Calculated properties

a-HfO2 slab with 6.7 surface OH per nm², reaction Hf(NEtMe)4 → HfC12H32N4(H)* (in which the surface's O-H bond parts, with what it took from the surface in brackets; Hf(NEtMe)4 = tetrakis(ethylmethylamido)hafnium) at a full inhibitor layer of bis(dimethylamino)dimethylsilane (bound by SiMe2(NMe2)2 + H* → SiC4H12N* + C2H7N; 1.7 per nm²), less one molecule per cell,, lateral cell area 1.19 nm², under 10 Pa of gas / transition-state theory on r²SCAN+rVV10 (remark: not checked against measurements; a product has no bond to the surface, and might desorb; crowded by its periodic images; one patch of a glass that a learned potential made; the product can fall back, so it assumes a further step that takes 1 s; with estimated vibrations) / log10 of the net turnover frequency in s⁻¹ at 150 °C, neglecting competing reactions: -2.3 / log10 of the net turnover frequency in s⁻¹ at 250 °C, neglecting competing reactions: -5.0 / log10 of the net turnover frequency in s⁻¹ at 350 °C, neglecting competing reactions: -7.1
clean Mo(110), reaction [C3H4F3S]* + MoCl5 → Cl* + [C3H4F3S]MoCl4 at a full inhibitor layer of CF3C2H4SH (bound by CF3C2H4SH → C3H4SF3* + ½ H2; 5.9 per nm²), lateral cell area 1.54 nm², under 10 Pa of gas / transition-state theory on rev-vdW-DF2//r²SCAN+rVV10 (remark: not checked against measurements; a structure isn't fully relaxed; from a constrained structure, not a true saddle; the final products' energy is unknown; the top may be a constrained point on the way into the layer; with estimated vibrations) / log10 of the net turnover frequency in s⁻¹ at 250 °C, neglecting competing reactions: -49.5 / log10 of the net turnover frequency in s⁻¹ at 400 °C, neglecting competing reactions: -38.6 / log10 of the net turnover frequency in s⁻¹ at 550 °C, neglecting competing reactions: -31.7
amorphous MoO3 with 4.1 OH/nm² (model of the native oxide on Mo), reaction [C5H4N]H* + Ru(EtCp)2 → [C5H4N]Ru(EtCp)* + EtCpH (Ru(EtCp)2 = bis(ethylcyclopentadienyl)ruthenium) at a full inhibitor layer of pyridine (bound by pyridine → C5H4N* + H*; 2.0 per nm²), lateral cell area 1.46 nm², under 10 Pa of gas / transition-state theory on HSE06-D3(BJ)//r²SCAN+rVV10 (remark: not checked against measurements; a structure isn't fully relaxed; from a constrained structure, not a true saddle; its electronic state is in doubt; one patch of a glass that a learned potential made; the separated products may be too high; with estimated vibrations) / log10 of the net turnover frequency in s⁻¹ at 150 °C, neglecting competing reactions: -30.0 / log10 of the net turnover frequency in s⁻¹ at 250 °C, neglecting competing reactions: -24.3 / log10 of the net turnover frequency in s⁻¹ at 350 °C, neglecting competing reactions: -20.5
clean W(110), reaction Mo(cht)(CO)3 → Mo(cht)(CO)2* + CO* (Mo(cht)(CO)3 = tricarbonyl(cycloheptatriene)molybdenum) at a full inhibitor layer of butanethiol (bound by BuSH → C4H9S* + ½ H2; 6.1 per nm²), lateral cell area 1.48 nm², under 10 Pa of gas / transition-state theory on r²SCAN+rVV10 (remark: not checked against measurements; from a constrained structure, not a true saddle; its electronic state is in doubt; the final products' energy is unknown; the inhibitors move aside, over an unknown barrier; with estimated vibrations) / log10 of the net turnover frequency in s⁻¹ at 150 °C, neglecting competing reactions: -92.6 / log10 of the net turnover frequency in s⁻¹ at 250 °C, neglecting competing reactions: -75.8 / log10 of the net turnover frequency in s⁻¹ at 350 °C, neglecting competing reactions: -64.3
(101) surface of α-cristobalite SiO2 with 4.9 single Si-OH groups per nm², reaction O-H* + Ru(tmm)(CO)3 → O-Ru(CO)3(tmm·H)* (Ru(tmm)(CO)3 = tricarbonyl(trimethylenemethane)ruthenium), lateral cell area 1.63 nm², under 10 Pa of gas / transition-state theory on HSE06-D3(BJ)//r²SCAN+rVV10 (remark: r2SCAN+rVV10 missed its lab check on sticking probabilities; the product can fall back, so it assumes a further step that takes 1 s; the saddle may be that of another motion) / log10 of the net turnover frequency in s⁻¹ at 150 °C, neglecting competing reactions: -8.4 / log10 of the net turnover frequency in s⁻¹ at 250 °C, neglecting competing reactions: -8.7 / log10 of the net turnover frequency in s⁻¹ at 350 °C, neglecting competing reactions: -9.5 / log10 of the net turnover frequency in s⁻¹ at 450 °C, neglecting competing reactions: -10.1
clean Ru(0001), reaction HfCl4 → HfCl3* + Cl* at a full inhibitor layer of p-toluidine (bound by toluidine → C7H8N* + ½ H2; 1.9 per nm²), less one molecule per cell,, lateral cell area 1.57 nm², under 10 Pa of gas / transition-state theory on r²SCAN+rVV10 (remark: not checked against measurements; the product can fall back, so it assumes a further step that takes 1 s; with estimated vibrations) / log10 of the net turnover frequency in s⁻¹ at 150 °C, neglecting competing reactions: 4.0 / log10 of the net turnover frequency in s⁻¹ at 250 °C, neglecting competing reactions: 3.5 / log10 of the net turnover frequency in s⁻¹ at 350 °C, neglecting competing reactions: 3.1
amorphous Al2O3 with 7.2 F per nm², reaction HfCl4 → HfCl3* + Cl* at a full inhibitor layer of aniline (bound by aniline → aniline*; 0.9 per nm²), 1.11 nm² cell, gas at 10 Pa / transition-state theory on HSE06-D3(BJ)//r²SCAN+rVV10 (remark: not checked against measurements; in the adsorbed product the ligand only bridges to the surface; one patch of a glass that a learned potential made; the product can fall back, so it assumes a further step that takes 1 s; the slab has a lower form; with estimated vibrations) / log10 of the net turnover frequency in s⁻¹ at 150 °C, neglecting competing reactions: -0.7 / log10 of the net turnover frequency in s⁻¹ at 250 °C, neglecting competing reactions: -1.2 / log10 of the net turnover frequency in s⁻¹ at 350 °C, neglecting competing reactions: -3.1
H-passivated Si(100)-2×1 with each dimer atom bonded to one H, reaction MoO2Cl2 → MoOCl2* + O*, lateral cell area 1.18 nm², under 10 Pa of gas / transition-state theory on HSE06-D3(BJ)//r²SCAN+rVV10 (remark: r2SCAN+rVV10 missed its lab check on sticking probabilities; a lower, reacted state exists; a spin crossing wasn't calculated; a structure isn't fully relaxed; the path was followed in a higher electronic state; the product can fall back, so it assumes a further step that takes 1 s; with estimated vibrations) / log10 of the net turnover frequency in s⁻¹ at 150 °C, neglecting competing reactions: -7.3 / log10 of the net turnover frequency in s⁻¹ at 250 °C, neglecting competing reactions: -6.0 / log10 of the net turnover frequency in s⁻¹ at 350 °C, neglecting competing reactions: -5.0 / log10 of the net turnover frequency in s⁻¹ at 450 °C, neglecting competing reactions: -4.3
bare Si0.5Ge0.5(100), with buckled dimers (p(2×2)), reaction Si3H8 → Si2H5* + SiH3*, 1.22 nm² cell, gas at 10 Pa / transition-state theory on HSE06-D3(BJ)//r²SCAN+rVV10 (remark: r2SCAN+rVV10 missed its lab check on sticking probabilities; a lower path may exist; one random arrangement of the alloy; with estimated vibrations) / log10 of the net turnover frequency in s⁻¹ at 150 °C, neglecting competing reactions: 3.7 / log10 of the net turnover frequency in s⁻¹ at 250 °C, neglecting competing reactions: 2.9 / log10 of the net turnover frequency in s⁻¹ at 350 °C, neglecting competing reactions: 2.2 / log10 of the net turnover frequency in s⁻¹ at 450 °C, neglecting competing reactions: 1.8
4H-SiC(0001) slab with every top-layer silicon atom terminated by one OH group, reaction O-H* + Hf(NEtMe)4 → O-Hf(NEtMe)3* + HNEtMe (Hf(NEtMe)4 = tetrakis(ethylmethylamido)hafnium), lateral cell area 1.80 nm², under 10 Pa of gas / transition-state theory on rev-vdW-DF2//r²SCAN+rVV10 (remark: this method missed its lab check on sticking probabilities; on the hexagonally stacked one of this polytype's two terraces) / log10 of the net turnover frequency in s⁻¹ at 150 °C, neglecting competing reactions: 2.6 / log10 of the net turnover frequency in s⁻¹ at 250 °C, neglecting competing reactions: 1.5 / log10 of the net turnover frequency in s⁻¹ at 350 °C, neglecting competing reactions: 0.7 / log10 of the net turnover frequency in s⁻¹ at 450 °C, neglecting competing reactions: 0.2
(0001) surface of wurtzite CoO bearing 5.7 bridging OH groups per square nanometre, representing cobalt native oxide, reaction MoCl5 → MoCl4* + Cl* at a full inhibitor layer of butylphosphonic acid (bound by BuPO3H2 → PC4H10O3* + H*; 2.8 per nm²), less one molecule per cell,, lateral cell area 1.40 nm², under 10 Pa of gas / transition-state theory on optB88-vdW//r²SCAN+rVV10 (remark: not checked against measurements; a surface atom is drawn up, over an unknown barrier; from a constrained structure, not a true saddle; in the adsorbed product the ligand only bridges to the surface; its electronic state is in doubt; the product can fall back, so it assumes a further step that takes 1 s; this method nearly closes the oxide's gap; with estimated vibrations) / log10 of the net turnover frequency in s⁻¹ at 250 °C, neglecting competing reactions: 4.1 / log10 of the net turnover frequency in s⁻¹ at 400 °C, neglecting competing reactions: 3.6 / log10 of the net turnover frequency in s⁻¹ at 550 °C, neglecting competing reactions: 1.5
amorphous WO3 with 4.1 OH per nm² (a model of tungsten's native oxide), carrying the product of O-H* + RuCpEt(CO)2 → O-Ru(C5H5)(CO)2* + C2H6, reaction Ru(C5H5)(CO)2* + H2 → RuH(CO)2* + CpH, 1.46 nm² cell, gas at 10 Pa / transition-state theory on optB88-vdW//r²SCAN+rVV10 (remark: not checked against measurements; a lower path may exist; one patch of a glass that a learned potential made; other bonds change too; the precursor's own reaction is doubtful) / log10 of the net turnover frequency in s⁻¹ at 150 °C, neglecting competing reactions: -15.7 / log10 of the net turnover frequency in s⁻¹ at 250 °C, neglecting competing reactions: -11.8 / log10 of the net turnover frequency in s⁻¹ at 350 °C, neglecting competing reactions: -9.1 / log10 of the net turnover frequency in s⁻¹ at 450 °C, neglecting competing reactions: -7.1
hydroxylated monoclinic ZrO2(-111), with 4.5 bridging OH per nm², carrying the product of Ru(dmbd)(CO)3 → Ru(dmbd)(CO)2* + CO, reaction Ru(dmbd)(CO)2* + H2 → Ru(dmbd)(CO)2(H2) (which leaves the surface), lateral cell area 1.33 nm², under 10 Pa of gas / transition-state theory on r²SCAN+rVV10 (remark: not checked against measurements) / log10 of the net turnover frequency in s⁻¹ at 150 °C, neglecting competing reactions: -3.2 / log10 of the net turnover frequency in s⁻¹ at 250 °C, neglecting competing reactions: -1.7 / log10 of the net turnover frequency in s⁻¹ at 350 °C, neglecting competing reactions: -0.6 / log10 of the net turnover frequency in s⁻¹ at 450 °C, neglecting competing reactions: 0.1
bare C54 TiSi2(001) surface, reaction Hf(NMe2)4 → C8H23HfN4* + H* (by C-H scission; Hf(NMe2)4 = tetrakis(dimethylamido)hafnium) at a full inhibitor layer of butanal (bound by butanal → C4H7O* + H*; 3.8 per nm²), less one molecule per cell,, lateral cell area 1.57 nm², under 10 Pa of gas / transition-state theory on rev-vdW-DF2//r²SCAN+rVV10 (remark: not checked against measurements; a product has no bond to the surface, and might desorb; assumes that the H is carried off; the inhibitors move aside, over an unknown barrier; the slab has a lower form; with estimated vibrations) / log10 of the net turnover frequency in s⁻¹ at 150 °C, neglecting competing reactions: -10.2 / log10 of the net turnover frequency in s⁻¹ at 250 °C, neglecting competing reactions: -9.7 / log10 of the net turnover frequency in s⁻¹ at 350 °C, neglecting competing reactions: -9.3
clean Cu(110), reaction MoCl5 → MoCl5* (between the inhibitors) at a full inhibitor layer of butanethiol (bound by BuSH → C4H9S* + ½ H2; 5.6 per nm²), less one molecule per cell,, lateral cell area 1.08 nm², under 10 Pa of gas / transition-state theory on r²SCAN+rVV10 (remark: not checked against measurements; from a constrained structure, not a true saddle; the adsorbed precursor is ionized, so this holds only at about one per cell; the inhibitors move aside, over an unknown barrier; the top may be a constrained point on the way into the layer; with estimated vibrations) / log10 of the net turnover frequency in s⁻¹ at 250 °C, neglecting competing reactions: 4.1 / log10 of the net turnover frequency in s⁻¹ at 400 °C, neglecting competing reactions: 4.1 / log10 of the net turnover frequency in s⁻¹ at 550 °C, neglecting competing reactions: 4.0
clean NiSi(010) (Pnma setting, b the shortest axis), reaction Ru(EtCp)2 → Ru(EtCp)* + EtCp* (Ru(EtCp)2 = bis(ethylcyclopentadienyl)ruthenium), lateral cell area 1.13 nm², under 10 Pa of gas / transition-state theory on r²SCAN+rVV10 (remark: this method missed its lab check on sticking probabilities; a higher saddle may lie on the way; crowded by its periodic images; the adsorbed molecule has a nearly broken bond; the slab has a lower form) / log10 of the net turnover frequency in s⁻¹ at 150 °C, neglecting competing reactions: 4.2 / log10 of the net turnover frequency in s⁻¹ at 250 °C, neglecting competing reactions: 4.1 / log10 of the net turnover frequency in s⁻¹ at 350 °C, neglecting competing reactions: 4.1 / log10 of the net turnover frequency in s⁻¹ at 450 °C, neglecting competing reactions: 4.1